Computed values

* Sr₂Au₃P in #69: r2SCAN meta-GGA N(E_F) including spin-orbit coupling 0.37 per eV per atom
* Ti₃MoZn₂ in #65: r2SCAN meta-GGA unscreened Drude plasma energy 2.56 eV, minimum Drude plasma frequency over polarization directions 2.20 eV, first (lowest) plasmon energy 15.07 eV, solar absorptance of an opaque sample 43 %, visible light transmittance of a 10 nm film 18 %, energy width ΔE of the hyperbolic window 0.00 eV
* La₂NiPt in #11: r2SCAN meta-GGA Re ε_r at 633 nm wavelength -2.7, absorptive part ε_2 of the complex permittivity for 633 nm light 20
* La₃Pd₂Sn₄ in #12: r2SCAN meta-GGA density of states at the Fermi level 0.49 per eV per atom
* stannite-type Cu₂ZnSnSe₄: r2SCAN meta-GGA position of the reflectivity dip 470 nm, dip reflectivity R_dip 24 %
* CrSnSe₃ in #148: r2SCAN meta-GGA magnetization 0.24 T, degree of spin polarisation at the Fermi energy 29 %
* TiCoZn in Cmcm: r2SCAN meta-GGA ρλ product along the least favorable axis 28.1 ×10⁻¹⁶ Ω m²
* AcMgTlH in #129: r2SCAN meta-GGA occupation n_6d per Ac atom 2.1, E_F-referenced center of mass of the occupied Ac 6d partial DOS -2.64 eV, occupation n_5f per Ac atom 0.4, E_F-referenced center of mass of the occupied Ac 5f partial DOS -2.66 eV, occupation n_6s per Tl atom 1.4, E_F-referenced center of mass of the occupied Tl 6s partial DOS -6.84 eV
* CuRu₂O₆ in #136: r2SCAN+U formation energy from the elements -1.06 eV per atom
* La₂MgAg in #123: r2SCAN meta-GGA La 5d partial density of states at the Fermi level per eV per La atom 1.37, La 4f partial density of states at the Fermi level per eV per La atom 0.099, Ag 4d partial density of states at the Fermi level per eV per Ag atom 0.086
* Fr₂NiP₂ in #63: r2SCAN+rVV10 formation energy from the elements -0.55 eV per atom
* Mg₅ZnCl₁₂ in #12: r2SCAN+rVV10 electron effective mass along the b axis 0.93 m_e, electron effective mass along [100] 0.93 m_e, effective mass of electrons along the ab-plane normal 1.9 m_e
* ZrI₃ in #193: r2SCAN+rVV10 position of the reflectivity dip 730 nm, dip reflectivity R_dip 12 %
* Y₅Zr₄Co₄ in #87: r2SCAN meta-GGA T_C 342 K, T_MFA 571 K, Curie–Weiss temperature 571 K, spin wave (SW) bandwidth W_SW 672 meV
* Sc(TeO3)F in Pnna: r2SCAN meta-GGA ΔE(VB1–VB2) 0.00 eV
* Y6Co2Pt in Immm: r2SCAN meta-GGA magnetization 0.004 T, degree of spin polarisation at the Fermi energy 14 %
* ScTi₂Te₄ in #12: r2SCAN+rVV10 formation energy from the elements -1.06 eV per atom
* CsNa₂PuCl₆ in #146: r2SCAN+rVV10 m(Pu) 4.71 μ_B
* Mg₄Au₃Sn in #166: r2SCAN meta-GGA ρλ product along the least favorable axis 11.3 ×10⁻¹⁶ Ω m²
* Co₃Be₂Si in #164: r2SCAN meta-GGA CIELAB lightness 77, redness (a*) -3, CIE b* 8, CIELAB chroma C* 8
* Zr2TiZnN in P4/mmm: r2SCAN meta-GGA electric field gradient V_zz at Zr -12.6 ×10²¹ V/m², quadrupole asymmetry parameter for zirconium 0.12, magnitude of e²qQ/h at the Zr site 53.7 MHz, highest Zr NQR frequency 16.1 MHz, electric field gradient V_zz at Ti -11.5 ×10²¹ V/m², quadrupole asymmetry parameter for titanium 0.00
* α-Zn₃(PO₄)₂ in #15: r2SCAN meta-GGA mean atoms-in-molecules (AIM) basin volume for Zn 11.0 Å3, mean atoms-in-molecules (AIM) basin volume for P 2.8 Å3, mean atoms-in-molecules (AIM) basin volume for O 16.0 Å3
* ZrPd₈Cu₂ in #12: r2SCAN meta-GGA ρλ product along the least favorable axis 24.6 ×10⁻¹⁶ Ω m²
* La₂ScTiS₆ in #14: r2SCAN meta-GGA average net Bader charge per La atom 1.96 e, average net Bader charge per Sc atom 1.86 e, average net Bader charge per Ti atom 1.73 e, average net Bader charge per S atom -1.25 e